Simulation summary

Fe3Co4NiB4 (Cmm2) | PBEsol+DMFT | maximum long-time d-shell magnetic moment in the paramagnetic phase 1.262 μB | max. instantaneous d moment 2.080 μB
B₄Nb₃ (C2/m, No. 12), Nb-site In (7-fold site), substitution level 1/15 | PBEsol+DMFT | maximum long-time d-shell magnetic moment in the paramagnetic phase 0.094 μB | max. instantaneous d moment 1.688 μB
Hf2TiVTe8 (C2/m) | PBEsol+DMFT | maximum long-time d-shell magnetic moment in the paramagnetic phase 1.814 μB | max. instantaneous d moment 2.422 μB | quasiparticle mass enhancement factor m*/mb 2.621
Au₃V (P6₃/mmc, No. 194) | PBEsol+DMFT (remark: not the ground state) | maximum long-time d-shell magnetic moment in the paramagnetic phase 3.014 μB | max. instantaneous d moment 3.256 μB
HfNi8 (I4/mmm) | PBEsol+DMFT | maximum long-time d-shell magnetic moment in the paramagnetic phase 0.194 μB | max. instantaneous d moment 1.027 μB | quasiparticle mass enhancement factor m*/mb 1.829
CoH₆LaSr (F-43m, No. 216), neutral Co vacancy defect, supercell size: 36 atoms | PBEsol+DMFT | maximum long-time d-shell magnetic moment in the paramagnetic phase 0.492 μB | max. instantaneous d moment 1.331 μB
Al₃Co₄Ge (Pmmm, No. 47) | PBEsol+DMFT | maximum long-time d-shell magnetic moment in the paramagnetic phase 0.291 μB | max. instantaneous d moment 1.345 μB
hexagonal CoGeMn, Mn-site Fe, 16.7% Fe-doped | PBEsol+DMFT | maximum long-time d-shell magnetic moment in the paramagnetic phase 3.115 μB | max. instantaneous d moment 3.362 μB